LDA predicts that O5 Ti1 W1 (Amm2) has a formation energy of -2.79 eV per atom.

PBE predicts that Al5 Pt1 W2 (P4/mmm) has a density of states within about 0.2 eV of the Fermi level of 0.529 states/eV per atom.

PET-MAD-S 1.6 (machine-learned potential) gives C5 Ge1 Si4 (P3m1) a formation energy of -0.19 eV per atom.

PBE gives a 2D sheet of As2 S2 Se1 an ionization potential of 5.71 eV.

PBE+D3(BJ) gives γ-GaSe (R3m) a density of 5.056 g/cm³, a mean distance to the nearest neighbour of 2.460 Å, a lattice constant a of 3.773 Å, a lattice constant c of 23.76 Å and a shortest distance from Ga to another atom of 2.444 Å. In the lab, it shows a = 3.74, c = 23.86 Å (hexagonal, c = 23.86 polytype). In the lab, GaSe (hexagonal) shows a density of 5.03 g/cm³ (300 K).

PBEsol gives IrPdSi2 (Pmc21) (remark: doubtful: it includes the strain energy of another functional's geometry) a formation energy of -0.70 eV per atom.

PBEsol gives Ga1 In3 O8 Zn2 (Cm) a mean electron effective mass of 0.14 electron masses.

PBEsol predicts that ZnTe (P6422) has a lowest optical phonon at the zone centre (negative if imaginary) of 52.82 cm⁻¹.

GFN1-xTB (tight binding) predicts that a 2D sheet of Mo1 S4 W1 (uniaxial strain εxx = -2%, x ∥ shortest lattice vector) has an energy relative to the unstrained cell of 3.864 meV/atom and a uniaxial stress, positive in tension of -2.106 N/m.

PBEsol predicts that R8 Si (R-3) (remark: doubtful) has a shear modulus (Hill average) of 64.73 GPa, a Young's modulus (Hill average) of 155.3 GPa, a Poisson's ratio (Hill average) of 0.199, a Vickers hardness (empirical estimate) of 9.775 GPa, a longitudinal speed of sound in a polycrystal of 8.095 km/s and a transverse speed of sound in a polycrystal of 4.960 km/s. Experimentally, Si (Fd-3m) has a shear modulus of 63.7 GPa (300 K), a Young's modulus of 170 GPa, a Poisson's ratio of 0.23 (substrate), a longitudinal speed of sound of 8.43 km/s (approximate) and a transverse speed of sound of 5.4 km/s. Experimentally, Si (cubic, Fd-3m) has a Knoop hardness of 1150 kgf/mm² (298 K).

r2SCAN predicts that CsCl-type TaMo (+1.5% (111) biaxial strain) (remark: without LO-TO splitting) has a highest zone-center phonon frequency of 228 cm⁻¹.

PBEsol predicts that a 2D sheet of S4 Se2 V1 W2 has a mean distance to the nearest neighbour of 2.392 Å, a height between the outermost atoms of 3.267 Å, a lattice constant a of 3.192 Å, a lattice constant b of 16.62 Å and a mean distance from the W site to its 6 nearest neighbours of 2.436 Å.

PBEsol predicts that Al1 Ga1 N1 P1 (Pmc2_1) (-1.5% (001) biaxial strain) has an energy relative to the unstrained cell of 5.663 meV/atom and a mean in-plane stress, positive in tension of -4.047 GPa.

r2SCAN predicts that Co1 Cs1 O8 Si3 (C2) has a largest spin moment on one atom of 3.040 μB.

PBEsol predicts that Ca1 Nb2 O6 Pb1 (P4/mmm) has a density of states within about 0.2 eV of the Fermi level of 0.329 states/eV per atom and an energy relative to the P4mm structure of 1.68 meV/atom.

PBE gives O6 Pb1 Sr1 Zr2 (Pmm2) a shear modulus (Hill average) of 51.64 GPa, a Young's modulus (Hill average) of 135.2 GPa, a Poisson's ratio (Hill average) of 0.309, a longitudinal speed of sound in a polycrystal of 5.394 km/s and a transverse speed of sound in a polycrystal of 2.835 km/s.

PBEsol predicts that C4 Ta2 Ti1 V1 (C2/m) (+2% axial strain along [010] at fixed cross-section) has a mean distance to the nearest neighbour of 2.153 Å, a shortest distance from V to its first shell of neighbours of 2.130 Å and a longest distance from V to its first shell of neighbours of 2.155 Å.

PBEsol predicts that Ti2NbVSe8 (Pmmm) has a net magnetic moment of 0.10 μB per atom.

PET-MAD-S 1.6 (machine-learned potential) gives Cd1 Cl8 Li6 (Fm-3m) (remark: without LO-TO splitting) a highest zone-center phonon frequency of 398 cm⁻¹.

WC predicts that Ag1 Zn1 (P4/mmm) (initial structure: P4/mmm) has a density of states within about 0.2 eV of the Fermi level of 0.243 states/eV per atom and a mean Fermi velocity of 14.33 10⁵ m/s.

r2SCAN gives N2 Si1 Zn1 (P-6m2) a volume of 10.0 Å³ per atom.

PBEsol gives Hg1 Mg1 S2 (P6_3mc) (remark: doubtful) a mean electronic relative permittivity of 6.884 and a long-wavelength refractive index (mean over directions) of 2.624.

PBEsol+U gives Cd1 S6 Zn5 (P3m1) (pressurized to 1 GPa) a mean electron effective mass of 0.18 electron masses.

PBEsol gives As1 Ta1 (P6_3mc) a density of 11.77 g/cm³, a mean distance to the nearest neighbour of 2.598 Å, a lattice constant a of 2.995 Å, a lattice constant c of 9.294 Å and a shortest distance from Ta to another atom of 2.598 Å.